Calculated properties

| crystal | symmetry | method | result |
|---|---|---|---|
| Cu2HfS3 | P21/m | r²SCAN+rVV10 | minimum Cu–S interatomic distance 2.33 Å; minimum Hf–S interatomic distance 2.37 Å |
| Lu₄Hf₃O₁₂ | No. 2 | r2SCAN | mean Bader atomic volume of lutetium 11.7 Å³; mean Bader atomic volume of hafnium 10.2 Å³; mean Bader atomic volume of oxygen 13.4 Å³ |
| HfNi₂Ga₅ | No. 139 | r2SCAN | mean Bader atomic volume of hafnium 14.7 Å³; mean Bader atomic volume of nickel 12.3 Å³; mean Bader atomic volume of gallium 15.0 Å³ |
| Hf₂ZnSi₂ | No. 12 | r2SCAN | DOS at the Fermi level (SOC included) 0.20 per eV per atom; SOC-corrected cohesive energy 5.18 eV/atom |